orthorhombic AcHg₂ (space group Imma, #74) by DFT (PBEsol) -> formation energy -0.57 eV per atom
4H-gallium(III) phosphide, temperature: 300 by HSE06 hybrid DFT -> lattice thermal conductivity along c at 300 K by the Boltzmann equation in HSE06 85.31 W/(m K) [lab value: GaP (zincblende, F-43m): thermal conductivity = 0.8 W/(cm K), or 80 W/(m K) (300 K)]